{"formula": "heavily Bi-doped Si3Ge (P-4m2) with 2.08% substitution on the Ge sublattice (2.5×10²⁰ cm⁻³)", "case": "ordered alloy, neutral dopants in a periodic supercell, undoped r2SCAN lattice parameters, without SOC", "xc": "LAK on r²SCAN geometries", "remark": "not checked against measurements", "shift of the valence band edge on doping (aligned at the host's cores) [eV]": -0.008, "spectral weight kept by the valence band edge [%]": 100, "share of the valence band edge on Bi [%]": 0.8, "shift of the conduction band edge on doping (aligned at the host's cores) [eV]": -0.104, "spectral weight kept by the conduction band edge [%]": 89, "share of the conduction band edge on Bi [%]": 6.1}
{"formula": "Si(100)-2×1 with the dangling bond of every dimer atom saturated by one F", "case": "etch step (*Si)2(*SiF)CF + HF(g) → (*Si)2CHF + *SiF2 (HF breaking the C-Si dimer bond; C in place of the reacting Si atom), lateral cell size: 1.18 nm²", "xc": "r²SCAN+rVV10", "remark": "its k-points omit Γ, so the gap may be too wide", "highest occupied level of the slab (before the step, relative to vacuum) [eV]": -6.78, "lowest unoccupied level of the slab (before the step, relative to vacuum) [eV]": -5.40, "highest occupied level of the slab (after the step, with any gaseous product gone, relative to vacuum) [eV]": -6.67, "lowest unoccupied level of the slab (after the step, with any gaseous product gone, relative to vacuum) [eV]": -5.21}
{"formula": "bimolecular surface reaction of Al(CH3)3Cl and Rh(CO)2 adsorbates to Al(CH3)2Cl and Rh(CH3)(CO)2 adsorbates on the (211) face of rhodium", "xc": "RPBE//rev-vdW-DF2", "remark": "this method puts whole depositions too far uphill; a pose with a barely broken bond is lower", "reaction energy (each species adsorbed separately) [eV]": -1.27}
{"formula": "the reaction CCHCHCC* → CHCHCC* + C* on Al/Ir-terminated IrAl(110)", "xc": "harmonic transition-state theory on r²SCAN+rVV10//rev-vdW-DF2", "remark": "the same calculation in rev-vdW-DF2 missed its lab check on barriers; the barrier may be too low, as DFT didn't follow the whole path", "log10 of the forward rate constant in s⁻¹ (200 °C)": -5.7, "log10 of the forward rate constant in s⁻¹ (300 °C)": -2.4, "log10 of the forward rate constant in s⁻¹ (400 °C)": 0.0, "log10 of the backward rate constant in s⁻¹ (300 °C, per site at unit coverages)": 3.5}
{"formula": "polar Pca2₁ Hf0.5Zr0.5O2 with cation-site Nb and anion-site N fractions of 12.5% and 6.25% respectively", "case": "zero stress, single Hf14Zr14Nb4O60N4 SQS, lowest-energy unconstrained switching path found, 32 f.u. reversed", "xc": "HSE06 on r²SCAN+rVV10 geometries", "remark": "not checked against measurements", "switching barrier [meV per formula unit]": 45.9}
{"formula": "HF/fluorinated In2O3(111) (bixbyite, 2.3 HF per nm² adsorbed on a surface with 3.4 bridging F per nm²)", "case": "removal of one surface atom as H2O(g), in-plane supercell area: 1.78 nm2", "xc": "r²SCAN+rVV10", "remark": "not checked against measurements; a rebuilt layer, which a real surface needn't reach; an upper bound", "removal energy (at the easiest site found, with any ligands taken from the surface) [eV]": 1.38}
{"formula": "gas-phase dissociation SiH(OMe) → SiH + OCH3", "xc": "B2GP-PLYP-D3(BJ)//ωB97X-D3(BJ)", "remark": "not checked against measurements", "bond dissociation energy at 0 K [eV]": 4.63}
{"formula": "amorphous indium gallium zinc oxide with an atomic ratio of In:Ga:Zn = 3:2:1", "case": "In atom (bonded to 5 O; 3.51 Å from the defect) at an O vacancy holding two H (charge +2; as one H on metal and a hydroxyl; the missing O was bonded to 2 In, 1 Ga and 1 Zn; nearest metals Ga at 1.9 Å, Zn at 2.4 Å, In at 2.7 Å, In at 3.0 Å and In at 3.7 Å)", "xc": "LAK on r²SCAN geometries", "remark": "such values missed their lab check, which had only other elements; a learned potential made the glass", "quadrupole coupling C_Q of ¹¹⁵In [MHz]": 198}